compound	symmetry	system	theory	remark	result
MnAu2Ag	I-4m2	(100) surface, 4.0 Å film	TASK	-	maximum site-projected spin moment 4.526 μ_B
Mg2Ga2S2Se3	-	Cl substituting for S in a sheet, 25% Cl	r²SCAN	doubtful: the k-mesh, or the interpolation on it, may be too coarse	calculated widest DOS gap near the Fermi level EF 1.148 eV
AgCu6(11-20)	R-3	t_film = 6.8 Å	r2SCAN+SOC	-	electronic density of states near the Fermi level (within about 0.2 eV) 0.331 states/eV per atom
In5P4As	I-4	(100) surface, 9.3 Å film	AM05	-	E_vac − E_VBM 4.24 eV
Mo3B4	Immm	-	r²SCAN	-	a-axis lattice constant 3.071 Å; cell parameter along the b axis 3.149 Å; lattice constant c 13.90 Å; mass per unit volume 8.179 g/cm^3; mean nearest-neighbour (NN) spacing 2.026 Å; average distance from B to its 2 nearest neighbors 1.818 Å
In6Ga2Bi(010)	C2/m	t_film = 7.0 Å	HSE	-	electronic density of states near the Fermi level (within about 0.2 eV) 0.416 states/eV per atom
Y2Pd3AgAl4	P-4m2	point defect V_Al^{×} (site 2 of 3), relative to the pure elements, supercell of 30 atoms	AM05	doubtful: it includes the strain energy of another functional's geometry	energy of formation 2.17 eV
Y6ScGaN8	P2/m	point defect V_Y^{×} (site 3 of 4), relative to the pure elements, supercell of 32 atoms	GGA-PBEsol	doubtful	energy of formation 8.89 eV
GaAl4N5(001)	Immm	t_film = 21.7 Å	GGA-PBEsol	-	surface energy γ 3.30 J m⁻²
YSc2In3N6	Cm	neutral N vacancy (next to 3 In, 2 Sc and 1 Y), 24-atom cell	TPSS	doubtful	net magnetic moment of the simulation cell (spin only) 0.000 μ_B; maximum site-projected spin moment 0.000 μ_B
In3GaN2As2	Cm	(010) surface, 5.7 Å film	HISS	-	calculated band-gap energy 1.60 eV
rock-salt indium(III) arsenide	Fm-3m	point defect Pt_In, substituted fraction x = 1/16	SevenNet-0 (machine-learned potential)	-	substitutional energy -0.42 eV
lithium orthoniobate(100)	I4/mmm	t_film = 6.1 Å	HISS+SOC	-	E_vac − E_VBM 7.74 eV
SnGe2(001)	C2/m	slab thickness 8.2 Å, H-passivated	WC	-	calculated Eg (direct) 0.544 eV
Sn7Ge2Si5	Imm2	-	GGA-PBEsol	doubtful: it relaxed to a cell whose proportions differ from the given one's by over 8%	electronic density of states near the Fermi level (within about 0.4 eV) 0.147 states/eV per atom
InGa2AlO6	R-3	-	HSE	-	me* 0.29 m0